{"formula": "the reaction TiI4* + H* → TiI3* + HI* on Si/Ti-terminated Ti5Si3(0001)", "xc": "optB88-vdW//rev-vdW-DF2", "remark": "this method puts whole depositions too far uphill; the program warned about an electronic state", "reaction energy E_rxn, non-interacting separate adsorbates [eV]": 1.31}
{"formula": "the transition state of the gas-phase protolysis SiH2I2 + (CH3)2NNH2 → SiH2INHN(CH3)2 + HI", "case": "singlet path", "xc": "ωB97X-D3(BJ)", "absolute value of the imaginary frequency [cm-1]": 676, "Hirshfeld charge of the first reactant fragment [e]": -0.17}
{"formula": "wurtzite GaN", "case": "P dopant on a N site neighboring the Ga self-interstitial, charge +1, C1 symmetry, atom: the defect's P, with 5 Ga as neighbours", "xc": "r2SCAN", "ωE (stiffest axis, all other atoms clamped) [cm-1]": 462, "single-atom vibrational frequency along the axis of intermediate stiffness with all other atoms frozen [cm-1]": 390, "ν̃_E (softest axis, all other atoms fixed) [cm-1]": 374}
{"formula": "a-In–Ga–Zn–O with cation ratio In:Ga:Zn = 3:1:1", "case": "O atom (neighbours Zn at 1.89 Å (which has 4 O), In at 2.03 Å (5 O), In at 2.12 Å (5 O)), defect-free, quenched sample 5, 1 eV broadening, energy scale calibrated to ZnO's measured peak", "xc": "LAK with a full core hole on r2SCAN geometries", "remark": "such values missed their lab check; a learned potential made the glass", "O K-edge XANES onset energy at σ = 0.25 Mb [eV]": 531.17, "O K-edge absorption centroid position in the 528–548 eV window [eV]": 538.36, "position of the 1st of 3 absorption peaks at the O K edge [eV]": 534.8, "O K-edge absorption peak energy (2nd of 3 peaks) [eV]": 537.3, "energy of the 3rd of 3 absorption maxima at the oxygen K edge [eV]": 540.3}
{"formula": "step Mo(CO)₆* → Mo(CO)₅* + CO* on the tetragonal polymorph of MoSi₂, (110) facet, Mo/Si-terminated", "xc": "harmonic transition-state theory on rev-vdW-DF2", "remark": "this method missed its lab check on barriers; DFT didn't follow the whole path; the saddle is mainly another motion than the bond's breaking", "base-10 logarithm of the forward reaction rate constant in s⁻¹ at 200 °C": 9.4, "base-10 logarithm of the forward reaction rate constant in s⁻¹ at 300 °C": 10.0, "base-10 logarithm of the forward reaction rate constant in s⁻¹ at 400 °C": 10.3, "log10 of the reactive sticking coefficient at 300 °C": 0.0}
{"formula": "α-Al2O3", "sg": "R-3c", "case": "Ta on Al's site, net spin 1 μB at charge -3 and 0 μB at charge -4, in a metastable form at charge -3", "xc": "DD-r2SCAN", "remark": "one charge is never the lowest (negative U); an unsure charge correction", "total mass-weighted distortion ΔQ (-3/-4) [amu^½ Å]": 1.88, "maximum atomic displacement between charge states -3 and -4 [angstrom]": 0.19}
{"formula": "homogeneous gas-phase protolytic reaction between PtHCl(CO)₂ and H₂ producing PtH₂(CO)₂ and HCl", "xc": "ωB97M-V//ωB97X-D3(BJ)", "Eckart tunnelling factor κ at 100 °C for the highest TS": 1.4, "Eckart tunnelling factor κ at 200 °C for the highest TS": 1.2, "Eckart tunnelling factor κ at 300 °C for the highest TS": 1.2, "Eckart tunnelling factor κ at 400 °C for the highest TS": 1.1}
{"formula": "monoclinic ZrO₂", "sg": "P2₁/c", "case": "Fe dopant on a Zr site, net spin 5 μB at charge -1 and 4 μB at charge -2", "xc": "r2SCAN", "remark": "the host also self-traps holes; such values missed their lab check", "full width at half maximum of the emission band at 0 K for hole capture at charge -2 [eV]": 0.52}
{"formula": "monoclinic HfO2", "sg": "P21/c", "case": "Cu on Hf's site, charge -2, 1 unpaired electron, Cu relaxed off the site, no free-carrier scattering, 1e20 defects/cm³, axes a < b < c", "xc": "HSE06 (partly with r2SCAN force constants) + T-matrix and Boltzmann transport", "remark": "the same calculation in r2SCAN missed its lab check on dopants that give free carriers; the defect's scattering is probably a little low; leaves out scattering by the defect's spin or reorientation; the host's anharmonic force constants fit less well than usual", "κph (∥ a, 300 K) [W/(m K)]": 10.7, "phonon thermal conductivity in the b direction at room temperature [W/(m K)]": 11.5, "lattice thermal conductivity perpendicular to the ab plane at room temperature [W/(m K)]": 9.15}
{"formula": "S at the O site near the interface of a-Al₂O₃ on ML MoS₂", "case": "1.4 Å into the amorphous Al2O3 from interface 1, at a site bonded to 3 Al", "xc": "HISS", "remark": "one site in one model; shallow levels aren't counted", "charge state stable throughout the bandgap of single-layer MoS₂ [e]": 0.00}
{"formula": "stibnite Sb₂S₃", "case": "Si dopant on a S site, on the 4c site with 3 Sb neighbours at a mean 2.75 Å, in the growth that favours it most, with chemical potentials relative to the elements of -1.19 eV for Si and -0.53 eV for S", "xc": "r2SCAN+rVV10 with HSE06 band edges", "remark": "not checked against measurements", "formation energy E_f of the defect with charge +3 for a Fermi level at the top of the valence band [eV]": -0.38, "formation energy E_f of the defect with charge +2 for a Fermi level at the top of the valence band [eV]": 0.38, "formation energy E_f of the defect with charge +1 for a Fermi level at the top of the valence band [eV]": 1.81, "formation energy E_f of the defect with charge 0 for a Fermi level at the top of the valence band [eV]": 2.62, "formation energy E_f of the defect with charge -1 for a Fermi level at the top of the valence band [eV]": 4.24}
{"formula": "GaF₃(011̄2) at its fivefold site", "case": "ligand transfer F* + GeCl4 → Cl* + GeFCl3, which hands Cl to a top Ga atom (originally bonded to 5 F), 2.01 nm² cell", "xc": "ωB97M-V//r2SCAN+rVV10", "remark": "not checked against measurements; the ligand ends on another atom", "ΔEr from isolated reactants to desorbed products [eV]": -0.16, "desorption energy of the volatile product [eV]": 0.64}
{"formula": "cubic diamond (C)", "case": "substitutional Be impurity neighboring a substitutional Sn impurity, charge -1, spin 1/2, about C3v symmetry, nucleus: C with 4 C at 1.52 to 1.54 Å, 3.51 Å from the atom with the most spin, mean of 3 alike", "xc": "HSE06", "¹³C hyperfine tensor eigenvalue with the smallest absolute value [MHz]": 31.7, "¹³C hyperfine tensor eigenvalue with the second-largest absolute value [MHz]": 32.3, "¹³C hyperfine tensor eigenvalue with the largest absolute value [MHz]": 39.7, "core contribution to A_iso(¹³C) [MHz]": -2.01}
{"formula": "a-In–Ga–Zn–O with cation ratio In:Ga:Zn = 1:1:2", "case": "O atom (neighbours Zn at 1.89 Å (which has 4 O), Zn at 1.96 Å (4 O), In at 2.14 Å (5 O); 2.31 Å from the defect) at an O vacancy (charge +2; the missing O was bonded to 2 In and 2 Zn; nearest metals Zn at 2.3 Å, In at 2.3 Å, In at 2.3 Å, Zn at 2.8 Å and Zn at 3.2 Å)", "xc": "r2SCAN", "remark": "not checked against measurements; a learned potential made the glass; without the cell's charged background, about 0.2 eV higher per unit of positive charge; with the core hole its sign may differ", "initial-state O 1s core-level shift (CLS) from the mean O binding energy in the defect-free film [eV]": -0.02, "O 1s BE shift (initial state only, same atom, defective minus pristine) [eV]": 0.89}
{"formula": "NbC", "sg": "Fm3̄m", "case": "Pt dopant on a C site", "xc": "r2SCAN", "Bader charge on Pt [e]": -1.27, "atomic magnetic moment of platinum [μB]": 0, "defect relaxation volume [Å3]": 14.6, "closest Pt-Nb contact [angstrom]": 2.49, "closest Pt-C contact [angstrom]": 3.19}
{"formula": "gas-phase ligand-exchange intermediate (reactants Zr(CH₃)₂F₂ + Al(CH₃)₃, products Zr(CH₃)₃F + Al(CH₃)₂F)", "case": "singlet, with both the old and the new bonds", "xc": "ωB97X-D3(BJ)", "Al–F distance (bond formed in the reaction) [angstrom]": 1.81, "MBO(Al–F) for the bond formed during the reaction": 0.61}